Computed values

Ru$_{4}$Al$_{3}$Si (space group P4/mmm) by r2SCAN -> NN Ru–Si separation 2.51 Å, NN Ru–Al separation 2.56 Å
Sc$_{3}$CuAl$_{3}$Ge$_{2}$ (space group P$\bar{6}$2m) by r2SCAN -> formation energy -0.68 eV per atom
NiAlSi (space group R$\bar{3}$m) by r2SCAN -> density of electronic states at ε$_{F}$ 0.29 per eV per atom
Sr$_{2}$Mg$_{3}$In$_{4}$Al (space group P$\bar{4}$m2) by r2SCAN -> wavelength of the dip in reflectivity 660 nm, reflectance at the dip 52 %
AgScTe2 (space group P2/m) by r2SCAN+rVV10 -> convex hull distance ΔE$_{hull}$ 43 meV/atom, crystal binding energy relative to isolated atoms 3.99 eV per atom, mass density 5.93 g/cm3, ΔH$_{f}$ (incl. SOC) -0.879 eV per atom
CeRh6Si4 (space group P-6m2) by r2SCAN -> plasma energy 2.58 eV, v$_{F}$,rms 3.25 ×10⁵ m/s, ρ·λ 25.5 ×10⁻¹⁶ Ω m², minimum plasma frequency 2.53 eV, ħω_p (max) 2.61 eV, product of bulk resistivity and mean free path (ρ$_{0λ}$) along the optimal axis 25.3 ×10⁻¹⁶ Ω m²
Fe$_{2}$Al$_{5}$ (space group P6$_{3}$/mmc) by r2SCAN -> volume per atom 13.9 Å^3/atom
BaSrMgSe$_{3}$ (space group Pnma) by r2SCAN+rVV10 -> calculated minimum direct band gap 2.44 eV
TiTaRh$_{6}$ (space group P4/mmm) by r2SCAN -> intensity reflection coefficient at 450 nm 63 %, intensity reflection coefficient at 550 nm 61 %, intensity reflection coefficient at 633 nm 65 %, intensity reflection coefficient at 650 nm 64 %
Hg$_{7}$P$_{4}$Br$_{6}$ (space group P2$_{1}$/c) by r2SCAN+rVV10 shifted to the HSE06 gap -> n$_{∞}$ 2.64, ε$_{∞}$ 6.97, n(589 nm) 2.90, long-wavelength Δn 0.089, birefringence at 589 nm 0.147, direct absorption onset at α = 1 μm⁻¹ 2.68 eV
MnPt$_{6}$Ge (space group P4/mmm) by r2SCAN -> density of electronic states at ε$_{F}$ 0.67 per eV per atom
Ba$_{5}$Mg (space group Cmmm) by r2SCAN -> plasma energy 1.56 eV, v$_{F}$,rms 2.48 ×10⁵ m/s, ρ·λ 54.3 ×10⁻¹⁶ Ω m², minimum plasma frequency 1.17 eV, ħω_p (max) 1.94 eV, product of bulk resistivity and mean free path (ρ$_{0λ}$) along the optimal axis 40.0 ×10⁻¹⁶ Ω m²
Sn$_{3}$I$_{4}$Br$_{2}$ (space group P$\bar{3}$m1) by r2SCAN+rVV10 -> calculated min. direct gap (incl. SOC) 1.73 eV
Ta$_{4}$Nb$_{5}$Pd (space group P4/mmm) by r2SCAN -> maximum ρλ over the transport axes 14.7 ×10⁻¹⁶ Ω m²
FeCo$_{7}$ (space group Fmmm) by r2SCAN -> mean Bader basin volume V$_{Bader}$ of Fe 10.6 Å3, mean Bader basin volume V$_{Bader}$ of Co 11.0 Å3
MnPd$_{3}$Pt$_{4}$ (space group C2/m) by r2SCAN -> number of 3d electrons per manganese atom in filled states 5.4, occupied Mn 3d band center relative to the Fermi level -3.10 eV, number of 4d electrons per palladium atom in filled states 9.3, occupied Pd 4d band center relative to the Fermi level -2.69 eV, number of 5d electrons per platinum atom in filled states 9.0, occupied Pt 5d band center relative to the Fermi level -3.33 eV
Ni5SiP (space group P4/mmm) by r2SCAN -> density of electronic states at ε$_{F}$ 0.60 per eV per atom
mercuric bromide (space group Cmc2$_{1}$) by r2SCAN+rVV10 -> convex hull distance ΔE$_{hull}$ 0.0 meV/atom, crystal binding energy relative to isolated atoms 1.78 eV per atom, mass density 6.33 g/cm3, ΔH$_{f}$ (incl. SOC) -0.537 eV per atom; vs expt.: cohesive energy 109.1 kcal/mol, or 1.577 eV per atom (298 K), density 5.92 g/cm³ (given as specific gravity), formation enthalpy -170.7 kJ/mol (298 K)
C$_{5}$H$_{5}$CoN$_{5}$O$_{3}$ (space group P$\bar{1}$) by r2SCAN+rVV10 -> Néel temperature T$_{N}$ 7.6 K, mean-field transition temperature T$_{MF}$ 48 K, Curie–Weiss θ 35 K, magnon band width 15 meV, highest magnon speed 1.1 km s⁻¹, velocity of the slowest spin waves 0.42 km s⁻¹
LuScO$_{2}$ (space group R$\bar{3}$m) by r2SCAN -> density of electronic states at ε$_{F}$ 0.18 per eV per atom
C$_{8}$H$_{15}$N$_{5}$O$_{8}$ (space group P$\bar{1}$) by r2SCAN+rVV10 -> formation energy -0.64 eV per atom
Y$_{4}$CoAu (space group P$\bar{1}$) by r2SCAN -> Y 4d partial density of states at the Fermi level per eV per Y atom 0.75, Co 3d partial density of states at the Fermi level per eV per Co atom 0.35, Au 5d partial density of states at the Fermi level per eV per Au atom 0.068
SrAg$_{3}$Ga$_{3}$ (space group P2$_{1}$/m) by r2SCAN -> mean Bader basin volume V$_{Bader}$ of Sr 20.4 Å3, mean Bader basin volume V$_{Bader}$ of Ag 21.1 Å3, mean Bader basin volume V$_{Bader}$ of Ga 20.8 Å3
Sr2AuZnSn2 (space group P-6m2) by r2SCAN -> intensity reflection coefficient at 450 nm 44 %, intensity reflection coefficient at 550 nm 56 %, intensity reflection coefficient at 633 nm 44 %, intensity reflection coefficient at 650 nm 47 %